According to HSE06, a substitutional Ir impurity at the Sn site (Ir_Sn) in cassiterite (tin dioxide) (charge +2, spin 1/2, about D2h symmetry, nucleus: Sn with 6 O at 2.05 to 2.08 Å, 5.87 Å from the atom with the most spin, mean of 4 alike) (remark: the isotropic part lacks core polarization) has a ¹¹⁹Sn isotropic hyperfine parameter of 7.69 MHz and an anisotropic ¹¹⁹Sn hyperfine coupling constant b (A∥ = a + 2b) of -0.69 MHz.